When hexagonal calcium nickel zinc carbide (CaNi<sub>3</sub>ZnC) (P6/mmm, #191) is calculated with DFT-r2SCAN, the Ni 3d electron count per atom (filled states) is 8.8, the occupied Ni 3d band center relative to the Fermi level is -2.31 eV, the Zn 3d electron count per atom (filled states) is 10, the occupied Zn 3d band center relative to the Fermi level is -7.38 eV, the C 2p electron count per atom (filled states) is 3.6 and the occupied C 2p band center relative to the Fermi level is -5.49 eV.
When CsRb2I3 (P-3m1) is calculated with r2SCAN+rVV10, the Cs 5p electron count per atom (filled states) is 6.0, the VBM-referenced center of mass of the occupied Cs 5p partial DOS is -6.89 eV, the Rb 4p electron count per atom (filled states) is 6.0, the VBM-referenced center of mass of the occupied Rb 4p partial DOS is -9.37 eV, the I 5p electron count per atom (filled states) is 5.8 and the VBM-referenced center of mass of the occupied I 5p partial DOS is -0.41 eV.
When BaAg3Sn (I4mm) is calculated with DFT-r2SCAN, the Sn 5p electron count per atom (filled states) is 3.6 and the occupied Sn 5p band center relative to the Fermi level is -2.15 eV.
When triclinic PbCoHBP<sub>2</sub>O<sub>9</sub> (P-1, #2) is calculated with r2SCAN+U, the O 2p electron count per atom (filled states) is 5.0 and the VBM-referenced center of mass of the occupied O 2p partial DOS is -3.81 eV.
We ran r2SCAN+rVV10 on orthorhombic cesium nickel uranium telluride (CsNiUTe<sub>3</sub>) (Cmcm, #63) and found that its Cs 5p electron count per atom (filled states) is 6.0, its occupied Cs 5p band center relative to the Fermi level is -9.03 eV, its Ni 3d electron count per atom (filled states) is 8.8, its occupied Ni 3d band center relative to the Fermi level is -1.61 eV, its U 6d electron count per atom (filled states) is 2.6 and its U 5f electron count per atom (filled states) is 3.0.
We ran DFT-r2SCAN on ErMn6Sn6 (P6/mmm) and found that its Er 5d electron count per atom (filled states) is 2.4, its occupied Er 5d band center relative to the Fermi level is -2.62 eV, its Mn 3d electron count per atom (filled states) is 5.7, its occupied Mn 3d band center relative to the Fermi level is -2.77 eV, its Sn 5s electron count per atom (filled states) is 1.5 and its occupied Sn 5s band center relative to the Fermi level is -7.71 eV.
We ran DFT-r2SCAN on Sc2Pt9Ge (P4/mmm) and found that its Sc 3d electron count per atom (filled states) is 1.8, its occupied Sc 3d band center relative to the Fermi level is -3.26 eV, its Pt 5d electron count per atom (filled states) is 9.0, its occupied Pt 5d band center relative to the Fermi level is -3.48 eV, its Ge 4s electron count per atom (filled states) is 1.6 and its occupied Ge 4s band center relative to the Fermi level is -8.94 eV.
We ran DFT-r2SCAN on Sr3In7Ga4 (C2/m) and found that its In 5s electron count per atom (filled states) is 1.2, its occupied In 5s band center relative to the Fermi level is -5.37 eV, its In 5p electron count per atom (filled states) is 2.1, its occupied In 5p band center relative to the Fermi level is -3.14 eV, its Ga 4s electron count per atom (filled states) is 1.2 and its occupied Ga 4s band center relative to the Fermi level is -6.24 eV.
We ran DFT-r2SCAN on orthorhombic erbium iron germanide (Er<sub>3</sub>Fe<sub>2</sub>Ge<sub>3</sub>) (Cmcm, #63) and found that its Ge 4p electron count per atom (filled states) is 3.2 and its occupied Ge 4p band center relative to the Fermi level is -2.95 eV.
We ran r2SCAN+rVV10 on triclinic C<sub>9</sub>H<sub>8</sub>INO<sub>2</sub>S (P-1, #2) and found that its N 2p electron count per atom (filled states) is 3.5, its VBM-referenced center of mass of the occupied N 2p partial DOS is -3.35 eV, its S 3p electron count per atom (filled states) is 3.6, its VBM-referenced center of mass of the occupied S 3p partial DOS is -3.68 eV, its I 5p electron count per atom (filled states) is 4.8 and its VBM-referenced center of mass of the occupied I 5p partial DOS is -1.68 eV.
When triclinic C<sub>14</sub>H<sub>6</sub>Ag<sub>2</sub>N<sub>2</sub>NiO<sub>10</sub> (P-1, #2) is calculated with r2SCAN+rVV10, the Ag 4d electron count per atom (filled states) is 9.9, the VBM-referenced center of mass of the occupied Ag 4d partial DOS is -1.92 eV, the Ni 3d electron count per atom (filled states) is 8.2, the VBM-referenced center of mass of the occupied Ni 3d partial DOS is -1.76 eV, the C 2p electron count per atom (filled states) is 2.3 and the VBM-referenced center of mass of the occupied C 2p partial DOS is -5.80 eV.
We ran DFT-r2SCAN on orthorhombic calcium gallium selenide (CaGa<sub>2</sub>Se<sub>4</sub>) (Fddd, #70) and found that its Ga 4s electron count per atom (filled states) is 1.0, its VBM-referenced center of mass of the occupied Ga 4s partial DOS is -6.76 eV, its Ga 4p electron count per atom (filled states) is 1.7, its Se 4p electron count per atom (filled states) is 4.7 and its VBM-referenced center of mass of the occupied Se 4p partial DOS is -1.97 eV.